Calculated properties

r2SCAN predicts that the La/2-layer AlP/GaP(110) stack has an electron barrier of 1.21 eV.